* monoclinic HfO₂ (P2₁/c), nearest-neighbor F_O–Y_Hf pair, in its lowest form at each charge: HSEsol (remark: not checked against measurements) relaxation volume (charge -1, Fermi level at the valence band top) 10.5 Å³, relaxation volume (charge -1, Fermi level at the conduction band bottom) 8.7 Å³
* low-cristobalite SiO₂(101) (single-silanol coverage: 4.9 nm⁻²), band of the symmetric Mo-Cl stretch of Cl bonded to Mo (mixed with the skeletal bend at Mo bonded to two Cl, N and two O; one mode per cell) at the reacting site after the step O-MoOCl3* + NH3 → O-MoOCl2(NH2)* + HCl (earlier: MoOCl4 binds at O-H and loses Cl as HCl), 1.6 nm² cell: PBEsol (remark: such values missed their lab check in r2SCAN+rVV10; the product may have lower forms; less sure, as it couples to atoms that were held) harmonic wavenumber 344 cm-1
* (111) surface of TiN with a full NH overlayer where the next nitrogen layer would lie, Zr atom (in Cl3Zr; bonded to 3 Cl, and to 3 N of the surface) of the adsorbed product of the step N-H* + ZrCl4 → N-ZrCl3* + HCl, coverage 1.08 per nm²: PBEsol ΔSCF on r²SCAN+rVV10 geometries (remark: its lab check passed, but had no case like this; an idealized termination; its calibration, in a metal, may not carry over; the product may have lower forms; less sure for a transition metal in a compound) core-level Zr 3d5/2 binding energy (from the Fermi level, calibrated to one measured line) 180.79 eV
* 4H-SiC (P6₃mc), nearest-neighbor B_C–P_C pair, 4H polytype, charge +1, spin 1/2, on the quasi-cubic site of C and the quasi-cubic site of C, about C1 symmetry, nucleus: Si with 3 C at 1.87 to 1.88 Å and 1 B at 2.01 Å, 2.01 Å from the atom with the most spin: PBEsol on HSE06 geometries (remark: the isotropic part lacks core polarization) isotropic ²⁹Si hyperfine coupling a -33.7 MHz, axial ²⁹Si hyperfine coupling b (A∥ = a + 2b) -16.4 MHz
* bare (111)-oriented silver surface, ordered monolayer of the sulfonic acid C10H5F17O3S (R-SO3H → RSO3* + ½ H2, R = 1H,1H,2H,2H-perfluorodecyl), 3.47 molecules per nm², 1 per cell: rev-vdW-DF2 number of gauche bonds in the tails 0 per cell, mean number of bonds to the surface 3 per molecule, mean bond length from the molecule's O to the surface's Ag 2.34 Å
* gaseous NiCl2(AsH3), name: (arsine)dichloronickel: G0W0@ωB97X-D3(BJ)//ωB97X-D3(BJ) (remark: not checked against measurements) binding energy of occupied level 13 (counted from the highest, with levels of like energy grouped) 12.8 eV, binding energy of occupied level 14 (counted from the highest, with levels of like energy grouped) 13.0 eV, binding energy of occupied level 15 (counted from the highest, with levels of like energy grouped) 13.2 eV, binding energy of occupied level 16 (counted from the highest, with levels of like energy grouped) 13.8 eV, binding energy of occupied level 17 (counted from the highest, with levels of like energy grouped) 14.1 eV, binding energy of occupied level 18 (counted from the highest, with levels of like energy grouped) 14.2 eV
* zinc-blende GaP (F4̄3m), Ni_Ga, net spin 2 μB at charge -1 and 1 μB at charge -2: HISS (remark: such values missed their lab check) emission width at 0 K (electron capture at charge -1) 0.14 eV, emission width at 0 K (hole capture at charge -2) 0.16 eV
* a-In-Ga-O (cation ratio In:Ga = 1:2), O atom (neighbours Ga at 1.86 Å (which has 4 O), Ga at 1.86 Å (4 O), In at 2.19 Å (5 O); 3.72 Å from the defect) at an O vacancy (charge 0; the missing O was bonded to 1 In and 2 Ga; nearest metals Ga at 1.6 Å, In at 1.7 Å, Ga at 1.9 Å, Ga at 3.0 Å and Ga at 3.4 Å): HSE06 ΔSCF on r²SCAN geometries (remark: not checked against measurements; a learned potential made the glass) core-level O 1s binding-energy shift (relative to its element's mean in the defect-free film) 0.29 eV